Calculated properties

| Compound | Symmetry | System | Method | Remark | Result |
|---|---|---|---|---|---|
| C6H4N2O4 | P21/c | at 3 GPa | rVV10 | doubtful | hole effective mass mh* harmonically averaged over directions 2.336 m_0 |
| Cs2LiInCl6 | Fm-3m | - | r²SCAN | doubtful | hole effective mass mh* harmonically averaged over directions 1.450 m_0 |
| anti-K2NiF4-type K4OBr2 | - | uniaxially strained by +2% along [110] | GGA-PBEsol | doubtful | hole effective mass mh* harmonically averaged over directions 1.453 m_0 |
| C7H4Br2Se | P2_1/m | - | r2SCAN+D3(BJ) | doubtful | hole effective mass mh* harmonically averaged over directions 3.031 m_0 |
| C2H6O6 | P21/c | - | vdW-DF-C09 | doubtful | hole effective mass mh* harmonically averaged over directions 1.742 m_0 |
| AlB4N5 | I-4m2 | biaxially strained by -1.5% in the (100) plane | GGA-PBEsol | doubtful | hole effective mass mh* harmonically averaged over directions 0.933 m_0 |
| CsOsF6 | R-3m | uniaxially strained by +0.5% along [1-100] | GGA-PBEsol | doubtful | hole effective mass mh* harmonically averaged over directions 8.967 m_0 |
| MgHgSi2P4 | I-4 | - | r²SCAN | - | hole effective mass mh* harmonically averaged over directions 0.386 m_0 |
| MgGeAs2 | I-42d | at 0.5 GPa | GLLB-SC | - | hole effective mass mh* harmonically averaged over directions 0.219 m_0 |
| C4H8N2O2Se | P-1 | at 3 GPa | LDA | - | hole effective mass mh* harmonically averaged over directions 2.744 m_0 |
| ScInGaAlAs4 | Pm | - | r²SCAN | - | hole effective mass mh* harmonically averaged over directions 0.183 m_0 |
| Te2SbAsCl2 | Cm | - | rVV10 | - | hole effective mass mh* harmonically averaged over directions 0.576 m_0; isotropic shear modulus μ (Hill approximation) 15.44 GPa; Young's modulus (Voigt–Reuss–Hill average) 39.50 GPa; νH 0.279 |
| KAg3CdC6N6 | P312 | biaxially strained by +1.5% in the (0001) plane, cell otherwise fixed | MS1 | - | hole effective mass mh* harmonically averaged over directions 1.158 m_0; strain energy Es 0.289 meV/atom; average in-plane stress (tensile positive) 0.489 GPa |
| RbPbIBr2 | Cmc2_1 | - | AM05 | doubtful | hole effective mass mh* harmonically averaged over directions 0.827 m_0 |
| C16H6S6 | C2/c | at 6 GPa | optB88-vdW | - | hole effective mass mh* harmonically averaged over directions 0.860 m_0 |
| C6H3I3 | P2_12_12_1 | at 6 GPa | optB86b-vdW | - | hole effective mass mh* harmonically averaged over directions 1.027 m_0 |